[HSE06+D3(BJ)] C5H5NO3S [P2_1/c], 4 GPa: electron effective mass = 1.60 m₀
[DFT (r2SCAN)] IrO2 [P4_2/mnm]: N(E) within ~0.2 eV of E_F = 0.485 states/eV per atom